Computed values

## defect complex of an oxygen vacancy and an added hydrogen atom near the a-Al$_{2}$O$_{3}$/a-In$_{3}$GaZn$_{2}$O$_{8}$ heterointerface, 0.4 Å into the amorphous Al2O3 from interface 2
HSE06 results
remark: one site in one model; the passivant doesn't stay bonded at the defect; this method missed its lab check
isotropic Al-27 hyperfine coupling of the atom with the most spin (charge state +2): 408.1 MHz

## defect complex of an oxygen vacancy and an added hydrogen atom near the a-Al$_{2}$O$_{3}$/a-SiO$_{2}$ heterointerface, 1.2 Å into the amorphous Al2O3 from interface 1
HSE06 results
remark: one site in one model; this method missed its lab check
isotropic Al-27 hyperfine coupling of the atom with the most spin (charge state 0): 450.2 MHz

## an O vacancy near the interface of amorphous Al2O3 on β-Ga2O3(-201), 2.6 Å into the amorphous Al2O3 from interface 2, at a site bonded to 3 Al
HSE06 results
remark: one site in one model; this method missed its lab check
isotropic Al-27 hyperfine coupling of the atom with the most spin (charge state +1): 324.0 MHz

## interstitial H near the interface of Al2O3 on As-terminated In0.5Ga0.5As(001), 1.6 Å into the In0.5Ga0.5As from interface 2, the lower As-terminated (001) face of In0.5Ga0.5As against Al2O3, bonded to 1 As at charge +1, bonded to 1 As at charge -1
HSE06 results
remark: one site in one model; this method missed its lab check
isotropic Al-27 hyperfine coupling of the atom with the most spin (charge state 0): 504.1 MHz

## O vacancy close to the GaN(0001)/Al$_{2}$O$_{3}$ interface, 3.8 Å into the amorphous Al2O3 from interface 2, the N face, (000-1), of GaN against Al2O3, at a site bonded to 4 Al
HSE06 results
remark: one site in one model; this method missed its lab check
isotropic Al-27 hyperfine coupling of the atom with the most spin (charge state +1): 216.9 MHz

## defect complex of an oxygen vacancy and an added hydrogen atom near the a-Al$_{2}$O$_{3}$/a-InGaZnO$_{4}$ heterointerface, 5.1 Å into the amorphous Al2O3 from interface 2
HSE06 results
remark: one site in one model; the passivant doesn't stay bonded at the defect; this method missed its lab check
isotropic Al-27 hyperfine coupling of the atom with the most spin (charge state +2): 653.2 MHz

## an O vacancy near the interface of Al2O3 on Al0.25Ga0.75N(0001), 2.7 Å into the amorphous Al2O3 from interface 1, the Ga face, (0001), of Al0.25Ga0.75N against Al2O3, at a site bonded to 4 Al
HSE06 results
remark: one site in one model; this method missed its lab check
isotropic Al-27 hyperfine coupling of the atom with the most spin (charge state +1): 268.8 MHz